a-InZnO (In:Zn = 1:1), O atom (neighbours Zn at 1.89 Å (which has 4 O), Zn at 1.98 Å (4 O), In at 2.04 Å (6 O), In at 2.15 Å (6 O)), pristine structure from quench run 4, 1 eV line broadening, absolute energy scale set by the measured peak of ZnO by r2SCAN with half a core hole (remark: not checked against measurements; a learned potential made the glass) → O K-edge absorption intensity at the top of peak 1 of 2 (as a cross section) 0.92 Mb, peak absorption cross section at the oxygen K edge (2nd peak out of 2) 1.14 Mb
dissociation of adsorbed SiHCl into SiCl* and H* on Si-terminated CoSi₂(111) by harmonic transition-state theory on RPBE//rev-vdW-DF2 → log10 of the forward rate coefficient in s⁻¹ at 200 °C 4.7, log10 of the forward rate coefficient in s⁻¹ at 300 °C 6.2, log10 of the forward rate coefficient in s⁻¹ at 400 °C 7.3, log10 of the backward rate constant in site⁻¹ s⁻¹ at 300 °C and unit coverages 3.9
polar orthorhombic (Pca21) HfO2 with Y on 3.12% of the cation sites, Gd on 3.12% of the cation sites and compensating vacancies on 1.56% of the O sites, stress-free, one quasi-random Hf30YGdO63 cell, uniform polarization reversal with oxygen crossing the cation planes, through Pbcm by r2SCAN (remark: the same calculation in r2SCAN+rVV10 missed its lab check; real films switch at far lower fields) → intrinsic coercive field from the maximum slope of the switching path, forward 19.2 MV/cm, homogeneous-switching coercive field from the path's steepest slope, backward 19.1 MV/cm
the gas-phase dissociative electron attachment e⁻ + ZnMe(dmae) → Zn(dmae)⁻ (rearranged) + CH3, dmae: 2-dimethylaminoethoxo by ωB97M-V//ωB97X-D3(BJ) (remark: not checked against measurements) → 0 K thermochemical threshold energy 1.96 eV